Calculated properties

With PBE0, we obtain for monoclinic SrO₆Br₂ (C2/c, No. 15) a lowest zone-center optical phonon frequency (negative if imaginary) of 62.03 cm⁻¹.
With EAM (force field), we obtain for Ni4Cu3 (I4/mmm) (-0.75% biaxial strain in the (001) plane) an average volume per atom of 11.4 Å^3/atom.
Calculations on wurtzite-stannite Cu₂MgSiSe₄ (under uniaxial strain of +0.5% in the [010] direction) with mBJ yield a computed minimum direct band gap of 1.656 eV.
Calculations on monoclinic Zr₃Zn₂O₈ (C2/m, No. 12) with r2SCAN yield an electron band mass of 0.75 m_0.